First-principles data

* Ta3VO10 [Pm]: LDA volume 13.0 Å³ per atom
* SbBN2 [P-6m2], lattice fixed to that of AlBN2: rVV10 lowest optical phonon at the zone centre (negative if imaginary) -1123 cm⁻¹